DFT results

Formula & Case & Method & Remark & Result \\
\hline
an isolated pair of neutral He and N atoms & lowest electronic state found, spin-unrestricted & scalar-relativistic r2SCAN & - & excess of α over β electrons at an interatomic distance of 1.2 Å 1; excess of α over β electrons at an interatomic distance of 1.3 Å 3; excess of α over β electrons at an interatomic distance of 1.4 Å 3; excess of α over β electrons at an interatomic distance of 1.5 Å 3; excess of α over β electrons at an interatomic distance of 1.6 Å 3; excess of α over β electrons at an interatomic distance of 1.8 Å 3 \\
gaseous PdOCl⁺ & cation of: chlorooxopalladium & ωB97M-V//ωB97X-D3(BJ) & spin-contaminated & spin multiplicity of the ground state 3 \\
gas-phase dissociative electron attachment e⁻ + tBuBr → CH3CBr(CH2)CH3⁻ (as loosely held pieces) + H & parent molecule: tert-butyl bromide & r2SCAN-D4//ωB97X-D3(BJ) & not checked against measurements & minimum energy thermochemically required for the reaction at 0 K 0.88 eV \\
amorphous indium gallium zinc oxide with an atomic ratio of In:Ga:Zn = 10:1:1 & H atom (neighbours Zn at 1.83 Å (which has 5 O), In at 2.44 Å (5 O); nearest O at 2.24 and 2.49 Å) with the most spin in its sphere at interstitial H (charge 0; as H on metal; nearest metals Zn at 1.8 Å, In at 2.4 Å, Ga at 2.7 Å, In at 3.0 Å and Ga at 3.1 Å) & LAK on r2SCAN geometries & a learned potential made the glass; this form is never the stable one in HSE06 & ¹H isotropic hyperfine coupling constant 1024 MHz; principal hyperfine parameter A$_{ii}$ of ¹H (smallest in magnitude) 1020 MHz; principal hyperfine parameter A$_{ii}$ of ¹H (second largest in magnitude) 1024 MHz; principal ¹H hyperfine coupling constant of greatest magnitude 1027 MHz \\